Simulation summary

titanium tantalum niobium carbide (TiTa3Nb2C6) (space group P3m1) by DFT-PBEsol -> formation energy per atom -0.72 eV/atom